Task: estimate the HSE06 ΔSCF on r²SCAN geometries result for a Sb dopant on an Al site in rhombohedral LaAlO3 in #167 (charge +2, atom: Al with 6 O at 1.87 to 1.93 Å, 3.8 Å from the defect) (remark: such values missed their lab check, which had only other elements).
Answer: Al 2p core-level shift relative to the perfect crystal 0.31 eV

Task: estimate the r²SCAN ΔSCF on HSE06 geometries result for an Al atom (bonded to 5 O at 1.72 to 1.95 Å; 2.5 Å from the defect's centre; 3.3 Å into the amorphous Al2O3 from the interface) at an O vacancy with added S (charge +4; 5.3 Å into the amorphous Al2O3 from the interface) in a stack of all-amorphous Al2O3-on-InGaZnO4 stack (remark: atoms' shifts narrowly missed their lab check; one small model of the interface; includes a wider rearrangement of the stack; atoms move off their sites; the frozen core made Al's shifts 12% off in test molecules).
Answer: E_B(Al 2p, with defect) − E_B(Al 2p, same atom without defect) 1.98 eV

Task: estimate the r²SCAN ΔSCF on HSE06 geometries result for an Al atom (bonded to 4 O at 1.73 to 1.82 Å; 3.2 Å from the defect's centre; 1.6 Å into the amorphous Al2O3 from the interface at the Ga face (0001) of GaN) at an O vacancy with added H (charge +3; 2.7 Å into the amorphous Al2O3 from the interface at the Ga face (0001) of GaN) in a stack of Al2O3/GaN(0001) stack (remark: atoms' shifts narrowly missed their lab check; one small model of the interface; the glass has partly ordered; includes a wider rearrangement of the stack; atoms move off their sites; the passivant doesn't stay bonded at the defect; the frozen core made Al's shifts 12% off in test molecules).
Answer: Al 2p core-electron binding energy shift (ΔCEBE), zeroed at the interior average of the amorphous Al2O3 film without the defect 0.45 eV

Task: estimate the HSE06 ΔSCF on r²SCAN geometries result for the complex formed by a Cl dopant on an O site and a Zn dopant on an Al site in sapphire (Al2O3) (charge 0, atom: Al with 5 O at 1.78 to 2.01 Å and 1 Cl at 2.13 Å, 2.1 Å from the defect) (remark: such values missed their lab check, which had only other elements).
Answer: Al 2p core-level shift relative to the perfect crystal 0.03 eV

Q: What does PBEsol ΔSCF on HSE06 geometries give for an Al atom (bonded to 4 O at 1.79 to 1.94 Å and 1 Al at 2.46 Å; 1.5 Å from the defect's centre; 2.4 Å into the amorphous Al2O3 from the interface at the Ga face (0001) of Al0.25Ga0.75N) at an O vacancy (charge 0; 2.7 Å into the amorphous Al2O3 from the interface at the Ga face (0001) of Al0.25Ga0.75N) in a stack of Al2O3 on Al0.25Ga0.75N(0001) (remark: atoms' shifts narrowly missed their lab check; one small model of the interface; the glass has partly ordered; atoms move off their sites; the frozen core made Al's shifts 12% off in test molecules)?
A: The E_B(Al 2p, with defect) − E_B(Al 2p, same atom without defect) is -0.64 eV, the contribution of initial-state effects to the aluminum 2p XPS shift compared with the same atom without the defect is -0.13 eV and the Al 2p ΔBE, final-state part (with defect minus without, same atom) is -0.51 eV.

Q: What does PBEsol ΔSCF on HSE06 geometries give for an Al atom (bonded to 4 N at 1.89 to 1.91 Å; 3.3 Å from the defect's centre; 3.3 Å into the Al0.25Ga0.75N from the interface at the metal face (0001) of Al0.25Ga0.75N) at interstitial H (charge +1; 1.4 Å into the Al0.25Ga0.75N from the interface at the metal face (0001) of Al0.25Ga0.75N) in a stack of Si3N4 on polar Al0.25Ga0.75N surfaces (remark: atoms' shifts narrowly missed their lab check; one small model of the interface; the frozen core made Al's shifts 12% off in test molecules)?
A: The Al 2p BE shift (reference: mean line position inside defect-free Al0.25Ga0.75N) is 0.33 eV, the ΔE_init(Al 2p) relative to the mean binding energy inside defect-free Al0.25Ga0.75N is 0.35 eV and the Al 2p CLS, final-state term (zero at the mean line inside defect-free Al0.25Ga0.75N) is -0.02 eV.

Task: estimate the PBEsol ΔSCF on HSE06 geometries result for an Al atom (bonded to 1 O at 1.80 Å and 3 N at 1.85 to 1.88 Å; bonded to the added O; 1.5 Å into the Al0.25Ga0.75N from the interface at the N face (000-1) of Al0.25Ga0.75N) at an N dangling bond (backed by two Ga and one Al) with O in place of the N (charge 0; 1.1 Å into the Al0.25Ga0.75N from the interface at the N face (000-1) of Al0.25Ga0.75N) in a stack of SiO2 on polar Al0.25Ga0.75N surfaces (remark: atoms' shifts narrowly missed their lab check; one small model of the interface; the frozen core made Al's shifts 12% off in test molecules).
Answer: E_B(Al 2p, with defect) − E_B(Al 2p, same atom without defect) 0.21 eV, contribution of initial-state effects to the aluminum 2p XPS shift compared with the same atom without the defect 0.16 eV and Al 2p ΔBE, final-state part (with defect minus without, same atom) 0.05 eV

Task: estimate the HSE06 ΔSCF result for an Al atom (bonded to 4 O at 1.70 to 1.80 Å; 2.7 Å from the defect's centre; 1.4 Å into the amorphous InGaZn4O7 from the interface) at an O vacancy with added N (charge +2; spin moment 1 μB; 0.6 Å into the amorphous InGaZn4O7 from the interface) in a stack of amorphous Al2O3 on amorphous InGaZn4O7 (remark: atoms' shifts narrowly missed their lab check; one small model of the interface; the mean of any spin-split line; includes a wider rearrangement of the stack; the frozen core made Al's shifts 12% off in test molecules).
Answer: E_B(Al 2p, with defect) − E_B(Al 2p, same atom without defect) 0.48 eV